DFT results

Sn3Ni5Sr (Cmcm); r2SCAN; nearest-neighbour spacing d(Ni–Ni): 2.46 Å; nearest-neighbour Ni–Sn distance: 2.48 Å; nearest-neighbour Sr–Sn distance: 3.38 Å
V2SbO6 (P42nm); r2SCAN+U; nearest-neighbour V–O distance: 1.91 Å; nearest-neighbour Sb–O distance: 1.97 Å
ReNa2Cl6 (R-3); r2SCAN+rVV10; nearest-neighbour Re–Cl distance: 2.37 Å; nearest-neighbour Na–Cl distance: 2.76 Å
ZnPtSr3 (P21/m); r2SCAN; nearest-neighbour Pt–Zn distance: 2.55 Å; nearest-neighbour Sr–Pt distance: 3.07 Å
WFr2I6 (Fm-3m); r2SCAN+U+rVV10; nearest-neighbour W–I distance: 2.78 Å; nearest-neighbour Fr–I distance: 4.08 Å
SrHAsO4·H2O (Pbca); r2SCAN; nearest-neighbour H–O distance: 0.98 Å; nearest-neighbour As–O distance: 1.67 Å; nearest-neighbour Sr–O distance: 2.55 Å
RuSi64 (P-43m); r2SCAN; nearest-neighbour spacing d(Si–Si): 2.32 Å; nearest-neighbour Ru–Si distance: 2.44 Å
Pd5Ti (Cmmm); r2SCAN; nearest-neighbour Ti–Pd distance: 2.70 Å; nearest-neighbour spacing d(Pd–Pd): 2.71 Å
NiPuC2 (Amm2); r2SCAN; nearest-neighbour spacing d(C–C): 1.38 Å; nearest-neighbour Ni–C distance: 1.95 Å; nearest-neighbour Pu–C distance: 2.69 Å
C15H14N4O (P-1); r2SCAN+rVV10; nearest-neighbour H–N distance: 1.01 Å; nearest-neighbour C–H distance: 1.08 Å; nearest-neighbour C–N distance: 1.16 Å; nearest-neighbour C–O distance: 1.36 Å; nearest-neighbour spacing d(C–C): 1.38 Å
Fe2BaKBr8 (P1); r2SCAN+U+rVV10; nearest-neighbour Fe–Br distance: 2.34 Å; nearest-neighbour Ba–Br distance: 3.24 Å; nearest-neighbour K–Br distance: 3.40 Å
ZnSrP (Pnma); r2SCAN; nearest-neighbour Zn–P distance: 2.40 Å; nearest-neighbour Sr–P distance: 3.01 Å